According to r2SCAN+rVV10 with HSE06 band edges, a Nd monovacancy (VNd) in KNdS$_2$ (R$\bar{3}$m, no. 166) (remark: further charges may be stable) has a number of unpaired spins in the +3 charge state (4f electrons not counted) of 0.00, a number of unpaired spins in the +1 charge state (4f electrons not counted) of 0.00, a number of unpaired spins in the -2 charge state (4f electrons not counted) of 1 and a number of unpaired spins in the -3 charge state (4f electrons not counted) of 0.00.
At the r2SCAN with HSE06 band edges level, substitutional Pm on the Na site (PmNa) in KNaLaNbO$_5$ (P4/nmm, no. 129) shows a number of unpaired spins in the +2 charge state (4f electrons not counted) of 0.00, a number of unpaired spins in the +1 charge state (4f electrons not counted) of 1 and a number of unpaired spins in the 0 charge state (4f electrons not counted) of 0.00.
At the r2SCAN+rVV10 with HSE06 band edges level, Pr on Sn's site in 1T-SnSe2 (P-3m1) shows a number of unpaired spins in the +1 charge state (4f electrons not counted) of 0.00, a number of unpaired spins in the 0 charge state (4f electrons not counted) of 1 and a number of unpaired spins in the -1 charge state (4f electrons not counted) of 0.00.
At the r2SCAN with HSE06 band edges level, substitutional Sm on the Ba site (SmBa) in BaGeTeO$_6$ (P312, no. 149) shows a number of unpaired spins in the +1 charge state (4f electrons not counted) of 0.00, a number of unpaired spins in the 0 charge state (4f electrons not counted) of 1 and a number of unpaired spins in the -1 charge state (4f electrons not counted) of 0.00.
At the r2SCAN with HSE06 band edges level, Sm on Pt's site in BaSm2PtO5 (P4/mbm) shows a number of unpaired spins in the +1 charge state (4f electrons not counted) of 0.00, a number of unpaired spins in the 0 charge state (4f electrons not counted) of 1 and a number of unpaired spins in the -1 charge state (4f electrons not counted) of 0.00.
According to r2SCAN with HSE06 band edges, substitutional Ho on the Mg site (HoMg) in Mg$_6$SnO$_8$ (Fm$\bar{3}$m, no. 225) (remark: further charges may be stable; The perfect crystal gains by a distortion that a defect or a carrier set off in another calculation, so it is probably unstable at 0 K, and these numbers are for the undistorted form) has a number of unpaired spins in the +1 charge state (4f electrons not counted) of 0.00 and a number of unpaired spins in the 0 charge state (4f electrons not counted) of 1.
At the r2SCAN+rVV10 with HSE06 band edges level, substitutional Pr on the Sr site (PrSr) in Ba$_3$Sr$_3$Sb$_2$N$_2$ (P6$_3$/mmc, no. 194) shows a number of unpaired spins in the +1 charge state (4f electrons not counted) of 0.00 and a number of unpaired spins in the 0 charge state (4f electrons not counted) of 1.
At the r2SCAN with HSE06 band edges level, substitutional Sm on the Sr site (SmSr) in SrWO$_4$ (P4/nbm, no. 125) (remark: further charges may be stable) shows a number of unpaired spins in the +1 charge state (4f electrons not counted) of 0.00 and a number of unpaired spins in the 0 charge state (4f electrons not counted) of 1.